First-principles data

Q: What does hybrid DFT (HSE06) give for Fe substituting for In, with H added, near the a-HfO<sub>2</sub>/a-In<sub>2</sub>O<sub>3</sub> interface (d<sub>int</sub> = 3.0 Å (in a-In<sub>2</sub>O<sub>3</sub>, from interface #1)) (remark: one site in one model; the glass itself may hold the carrier; includes a wider rearrangement of the stack; involves a charge at which the stack's own anions bond to each other; not checked against measurements)?
A: The (+4/+3) charge transition level above the VBM of amorphous In<sub>2</sub>O<sub>3</sub> is 1.19 eV, the (+4/+2) charge transition level above the VBM of amorphous In<sub>2</sub>O<sub>3</sub> is 1.41 eV and the (+3/+1) charge transition level above the VBM of amorphous In<sub>2</sub>O<sub>3</sub> is 1.41 eV.